DFT results

hexagonal MoWS2Se2 (P-6m2) (pressure: 8 GPa) was studied in PBE+D3(BJ), where its volumetric change equals -9.526 %.
hexagonal InAgPCl (P-6m2) (pressure: 2 GPa) was studied in PBE, where its volumetric change equals -4.477 %.
tetragonal ZnMgO2 (P-4m2) (pressure: 5 GPa) was studied in PBEsol, where its volumetric change equals -3.444 %.
hexagonal niobium nitride (P63mc) (pressure: 6 GPa) was studied in PBEsol, where its volumetric change equals -2.446 %.
tetragonal lutetium tantalate (P-4m2) (pressure: 15 GPa) was studied in PBEsol, where its volumetric change equals -6.396 %.
tetragonal bismuth vanadate (P-4m2) (pressure: 5 GPa) was studied in PBE, where its volumetric change equals -4.617 %.
Within rev-vdW-DF2, trigonal GaBNP (P3m1) (pressure: 1 GPa) is found to have a volumetric change of -2.293 %.
tetragonal CdLiH2 (P4/mmm) (pressure: 2.5 GPa) was studied in r2SCAN, where its volumetric change equals -5.045 %.
ZrNb4VN6 (P3m1) (at 4 GPa) was studied in PBEsol, where its volumetric change equals -1.212 %.
Within PBE, trigonal NbTa2C3 (P-3m1) (pressure: 1.5 GPa) is found to have a volumetric change of -0.469 %.
Within rev-vdW-DF2, hexagonal ReMoTe4 (P-6m2) (pressure: 2 GPa) is found to have a volumetric change of -4.806 %.
Hf2ZrO6 (P-3m1) (at 10 GPa) was studied in PBEsol, where its volumetric change equals -3.492 %.